reaction MoO2(acac)* → MoO(acac)* + O* on Mo(321), acac: acetylacetonate; optB88-vdW//rev-vdW-DF2 (remark: this method puts whole depositions too far uphill); energy change of the surface reaction, each species adsorbed on its own: -0.94 eV
XeF2 on amorphous SiO2 with 4.1 OH/nm², associative (non-dissociative) adsorption at 0.69 nm⁻²; r²SCAN+rVV10 (remark: one small patch, and a learned potential made the glass; the surface is metastable, as it has a lower form; at best metastable, as a reacted form is lower in r2SCAN+rVV10); shortest H···F hydrogen-bond distance (surface O-H donor): 1.88 Å; largest change in Xe-F bond length on adsorption: 0.047 Å
AlCl3 on a suspended single layer of MoSe2, associative (non-dissociative) adsorption at 0.66 nm⁻²; r²SCAN+rVV10 (remark: not checked against measurements); adsorption energy relative to ½ Al2Cl6: -0.06 eV
PSG with a 1:8 P:Si atomic ratio (modeled as Si32P4O74), reaction P-O + NH3 → P-NH2 + H-O of one molecule with one P-O bond, single site chosen for a low-energy product: bond length 1.58 Å, P under attack bound to 4 O, departing O bound to 1 P and 1 Si with a bond angle of 147°; r²SCAN on r²SCAN+rVV10 geometries (remark: not checked against measurements; the glass is a bond-switching model; other bonds change too); initial-state energy (molecule next to the bond) referenced to the free gas and the bare glass: -0.27 eV
Ca and Hf co-doped wurtzite GaN (12.5% and 12.5% of cation sites, respectively), zero pressure, single Ga36Ca6Hf6N48 SQS realization, uniform (no nucleation or domain walls) switching through the layered hexagonal structure; r2SCAN (remark: not checked against measurements); ferroelectric switching energy barrier: 288.2 meV per formula unit; ΔE between final and initial polarization states, E_final − E_initial, with dopants kept on their original sites: -2.5 meV per formula unit; Ps along c (ΔP/2): 118.3 μC/cm²
H2O2 + V(O)(OH)2(OV(O)(OH)2) → V(O)(OH)3 + V(O)(OH)2(OOH) (in water), 1 M undissociated species in pure water, implicit solvent only; ωB97M-V/SMD//B3LYP-D4 (remark: checked against only a few measurements); G(products) − G(reactants) at 25 °C: 6.6 kJ/mol; electronic energy of reaction: 9.8 kJ/mol
aluminum oxide (Al2O3), primary O recoil, corundum structure, PKA coordinated by 4 Al, 190-atom supercell at 0 K, recoil direction [-0.23 1 -0.77 0.51], 55° from the direction to a bonded neighbor, impact parameter 0.7 Å with the O atom 2.6 Å ahead, single trajectory, PKA energy 39.1 eV; r²SCAN molecular dynamics; time of maximum potential energy: 54.9 fs; recoil atom displacement at peak potential energy: 4.95 Å; d_min(Al–Al) reached in the cell: 2.36 Å; minimum Al–O distance reached in the cell: 1.48 Å; d_min(O–O) reached in the cell: 1.15 Å
hexagonal wurtzite GaN with compensating cation and N vacancies at sublattice site fractions of 4.17% and 4.17% respectively, no applied stress, Ga46N46 supercell, polarization reversed uniformly by way of the layered hexagonal phase; HSE06 on r²SCAN+rVV10 geometries (remark: not checked against measurements); ferroelectric switching energy barrier: 373.5 meV per formula unit
In-Ga-Zn oxide (amorphous, 3:1:2 metal atomic ratio), O atom (neighbours Ga at 1.82 Å (which has 4 O), In at 2.11 Å (5 O), Zn at 2.18 Å (4 O), In at 2.22 Å (6 O); 1.58 Å from the defect) at an O vacancy (charge +2; the missing O was bonded to 1 In, 2 Ga and 1 Zn; nearest metals Zn at 2.0 Å, In at 2.1 Å, Ga at 2.2 Å, Ga at 2.3 Å and In at 3.7 Å); r²SCAN with a full core hole (remark: such values missed their lab check; a learned potential made the glass; includes a lasting rearrangement of the glass); defect-induced shift of the same atom's O K-edge onset: -0.32 eV; O K-edge XAS centroid shift vs. the same atom in the defect-free structure: -0.06 eV
H_i in a-In-Ga-Zn-O (In:Ga:Zn = 1:4:1), 174-atom supercell, sample 4; r2SCAN (remark: a learned potential made the glass; not checked against measurements); mean energy over all O sites relative to the most stable form found, charge +1: 1.17 eV; standard deviation of the energy distribution over all O sites, +1 charge state: 0.41 eV
bare Ru(0001), reaction C6H9* + H2O → hexyne + OH* at a full inhibitor layer of 3-hexyne (bound by hexyne → C6H9* + ½ H2; 3.2 per nm²), 1.57 nm² cell, gas at 10 Pa; transition-state theory on rev-vdW-DF2//r²SCAN+rVV10 (remark: r2SCAN+rVV10 missed its lab check on layers' densities and losses; a higher saddle may lie on the way; the loss may only thin the layer); common logarithm of the net per-site reaction rate in s⁻¹ at 150 °C, competition from other reactions ignored: -16.8; common logarithm of the net per-site reaction rate in s⁻¹ at 250 °C, competition from other reactions ignored: -12.1; common logarithm of the net per-site reaction rate in s⁻¹ at 350 °C, competition from other reactions ignored: -8.9; common logarithm of the net per-site reaction rate in s⁻¹ at 450 °C, competition from other reactions ignored: -6.6
low-density non-crystalline InGaZnO4 (mass density 4.75 g/cm³), In atom (with a share of the trapped electrons; neighbours O at 2.13, 2.15, 2.25 and 2.33 Å; nearest metal In at 2.96 Å; 1.65 Å from the defect) at an O vacancy (charge 0; the missing O was bonded to 3 In; nearest metals In at 1.7 Å, In at 1.9 Å, In at 2.0 Å, Zn at 3.1 Å and Zn at 3.4 Å); r2SCAN (remark: such values missed their lab check, which had only other elements; a learned potential made the glass); C_Q(¹¹⁵In): -199 MHz; η (EFG): 0.89
amorphous hydrogenated silicon carbonitride (a-SiCN:H) containing 39 at.% hydrogen (Si36N22C28H54 model), one CH4 molecule, transition state at the bottleneck of one cell, ring of 12 Si, 5 C and 7 N atoms, centered 1.4 Å from the nearest atom of the unperturbed glass, shortest contact H–H 1.85 Å; r²SCAN+rVV10 (remark: the glass is a bond-switching model); ω_harm of the guest (13th highest mode, fixed host): 340 cm⁻¹; ω_harm of the guest (14th highest mode, fixed host): 260 cm⁻¹
diamond (carbon), substitutional Fe atom, with 1 × 10²⁰ cm⁻³ of charge-neutral defects; r²SCAN + T-matrix and Boltzmann transport (remark: this method missed its lab check); mean defect scattering rate of 4 THz phonons: 1.0 ns⁻¹; mean defect scattering rate of 6 THz phonons: 11 ns⁻¹; mean defect scattering rate of 8 THz phonons: 270 ns⁻¹; mean defect scattering rate of 12 THz phonons: 90 ns⁻¹; mean defect scattering rate of 16 THz phonons: 100 ns⁻¹; mean defect scattering rate of 24 THz phonons: 100 ns⁻¹
atomic H adsorbed on amorphous HfO2 with 6.7 F per nm², adsorbate surface density 0.84 × 10¹⁸ m⁻²; RPBE-D3//r²SCAN+rVV10 (remark: not checked against measurements; one small patch, and a learned potential made the glass; the surface is metastable, as it has a lower form); ΔE_ads (negative means binding): -0.62 eV; adsorption energy relative to ½ H2: 1.67 eV
HfO2:(Gd,Ta) in the polar Pca2₁ phase, on 3.12% and 3.12% of cation sites respectively, σ = 0, Hf30GdTaO64 SQS (one configuration), lowest path found for P reversal of 32 f.u., no constraint on the path; HSE06 on r²SCAN+rVV10 geometries (remark: not checked against measurements); ferroelectric switching energy barrier: 68.0 meV per formula unit
beta-silicon nitride, N-site vacancy, charge +1, on the N site with 3 Si at 1.73 Å, atom: N with 3 Si at 1.72 to 1.75 Å, 2.8 Å from the defect; PBEsol ΔSCF on r²SCAN geometries (remark: such values missed their lab check); N 1s core-level shift relative to the same site in the perfect crystal: 0.58 eV; N 1s core-level shift with respect to the site-averaged pristine bulk value: 0.68 eV
gas-phase dissociative ionization e⁻ + Sn(allyl)Me3 → SnMe3 + allyl⁺ + 2 e⁻; PBE0-D3(BJ)//ωB97X-D3(BJ) (remark: not checked against measurements); thermochemical onset at 0 K: 10.41 eV
gallium antimonide (GaSb) [No. 216], (111) intrinsic stacking fault, compressed by 3% perpendicular to the plane, with the work term for that constant stress included; r2SCAN; normal displacement across the fault (positive for expansion): 0.05 Å; electron potential energy discontinuity at the fault, positive if higher on the cation-face side: -0.019 eV
(2×1) reconstruction of clean Si(001), band of the antisymmetric Si-H stretch of SiH2 bonded to C and Ge (one mode per cell) at the reacting site after the step SiH3CH3(g) → SiH2CH3* + H* (at neighbouring atoms of two dimers in one row (bare Si and bare Ge)), simulation cell of 2.4 nm²; PBEsol (remark: the product may have lower forms); harmonic vibrational frequency: 2150 cm⁻¹
B-doped wurtzite GaN with B on 16.7% of cation sites, (0001) epitaxial film, -1% biaxial strain, alloy modeled by one Ga40B8N48 SQS; r²SCAN+rVV10; CN_eff(Ga): 4.0; mean bond length around Ga: 1.924 Å; CN_eff(B): 3.8; mean bond length around B: 1.615 Å; CN_eff(N): 3.3; mean bond length around N: 1.818 Å
Ir monomer on Cu(111); PBEsol (remark: the same calculation in r2SCAN+rVV10 missed its lab check on barriers); lowest hopping diffusion barrier: 0.091 eV
free pair of neutral technetium and osmium atoms, lowest-energy state found, with respect to the isolated atoms; scalar-relativistic r²SCAN (remark: not checked against measurements; r2SCAN's free Tc atom has a configuration that isn't the lowest in CCSD(T); lacks spin-orbit coupling, which matters here); interaction energy ΔE_int at 1.1 Å: 136.3 eV; interaction energy ΔE_int at 1.2 Å: 80.10 eV; interaction energy ΔE_int at 1.3 Å: 45.64 eV; interaction energy ΔE_int at 1.4 Å: 24.57 eV; interaction energy ΔE_int at 1.5 Å: 11.84 eV; interaction energy ΔE_int at 1.6 Å: 4.317 eV
ligand-exchange pathway from WOCl4 + Al(CH3)3 to WO(CH3)Cl3 + Al(CH3)2Cl in the gas phase; r²SCAN-D4//ωB97X-D3(BJ) (remark: not checked against measurements); H(TS) − ΣH(isolated starting reactants) at 298 K for step 1 of 2 on the singlet path: -40.8 kJ/mol